First-principles data

According to r2SCAN, CsRbH2 (P4/mmm, tetragonal) has a ΔE_mix vs. Fm-3m RbH and Fm-3m CsH of 13.03 meV/atom.

At the HSE06@PBE level, the (11-20) surface of CsICl2 (R-3m) (6.0 Å film) shows a calculated smallest direct gap of 3.679 eV.

According to LDA, a neutral Si vacancy (next to 2 Mo, 5 Si and 3 W) in NbW2MoSi8 (P2/m) (24-atom cell) has a mean radial displacement of the defect's first coordination shell (positive outward) of -0.026 Å and a maximum atomic displacement in the host lattice of 0.141 Å.

At the PBEsol level, a (110) slab of YAuPb (roughly 10 Å in thickness, outermost Au sites occupied by Hg) shows a work function φ of 4.31 eV.

According to PBEsol, H_O (site 3 of 3) in Ba3Ti2O7 (Fmm2, orthorhombic) (1 in every 14 substituted) (remark: doubtful: the moment doesn't fit the electron count, so bands are partly filled on this k-mesh) has a calculated largest spacing between adjacent energy levels near the Fermi level of 1.987 eV and a calculated electronic gap between occupied and empty levels of 0.000 eV.

According to PET-OMat-S+D3(BJ) (machine-learned potential), a sheet of HfZrSe4 (C2/m) (2 layers) has an energy of cleavage of 0.46 J/m².

At the BLYP level, TiCrTa2O8 (Imm2, orthorhombic) (remark: doubtful: it includes the strain energy of another functional's geometry) shows a ΔE_mix vs. I41md CrTaO4 and I41md TiTaO4 of -7.115 meV/atom.

According to PBEsol, the HfTa2ZrNbC5(010) surface (Imm2, orthorhombic) (thickness t = 9.0 Å) has a work function φ of 3.59 eV.

At the LDA level, Bi_Nb in Nb2CN (P-3m1, trigonal) (+2% biaxial strain in the (0001) plane, 1/18 doping) shows a N(E) within ~0.4 eV of EF of 0.378 states/eV per atom.

According to SevenNet-l3i5 (machine-learned potential), the HfGeN2O(010) surface (Cc, monoclinic) (thickness t = 12.5 Å) has an E_surf of 1.21 J/m².

At the PBEsol level, a neutral Al-on-P antisite (site 7 of 7) in GaAl6P7 (Cm) (42-atom cell, from the pure elements) shows a formation enthalpy of 4.34 eV.

At the PBE+D3(BJ) level, the MgAgSb(110) surface (F-43m, cubic) (thickness t = 11.4 Å) (remark: doubtful: it includes the strain energy of another functional's geometry) shows an E_surf of 0.98 J/m².

At the r2SCAN level, W2SSe3 (P2/m, monoclinic) shows a calculated bandgap of 0.93 eV.

At the PET-OMat-S (machine-learned potential) level, Ti_Hf in HfZrSe2Te2 (P-3m1, trigonal) (1 in every 4 substituted) (remark: doubtful: it includes the strain energy of another functional's geometry) shows a substitutional energy of 0.39 eV.

According to PET-OMat-S (machine-learned potential), the Heusler LuCu2In(110) surface (thickness t = 9.1 Å) has an E_surf of 1.16 J/m².

At the HSE06@PBE level, a two-dimensional structure of AuHO2 (Pmn21, orthorhombic) (1 ML) (remark: doubtful) shows an ionization potential (IP) of 7.67 eV.

At the PBE level, neutral Va_Pt in PtPdGeSi (Pmc21, orthorhombic) (32 atoms per supercell) shows a mean radial displacement of the defect's first coordination shell (positive outward) of -0.095 Å and a maximum atomic displacement in the host lattice of 0.255 Å.

According to LDA, Li3PS4 (I-42m, tetragonal) has a formation energy from the elements of -1.04 eV/atom.

At the PBEsol level, KLiNb2O6 (R3) shows a volumetric mass density of 4.405 g/cm^3, a mean distance to the closest neighbouring atom of 1.979 Å, an a of 5.539 Å and an average nearest-neighbor distance around Nb (CN = 6) of 2.001 Å.

According to vdW-DF-C09, neutral O_i in KLiTi4O8 (F-43m, cubic) (28 atoms per supercell) has a N(E) within ~0.4 eV of EF of 0.220 states/eV per atom.

At the r2SCAN level, Sc3InAlN5 (Imm2) shows a conduction-band effective mass of 0.37 m_0.

At the PET-OMat-S (machine-learned potential) level, WMo2CrN4 (P-3m1) shows a lowest zone-center optical phonon frequency (negative if imaginary) of 97.07 cm⁻¹.

At the r2SCAN level, In3Ga2As5 (Imm2) shows a formation energy from the elements of -0.40 eV/atom.

According to HSE06@PBE, a two-dimensional structure of 3R-MoSe2 (3 monolayers) (remark: doubtful) has an electron affinity χ of 3.60 eV.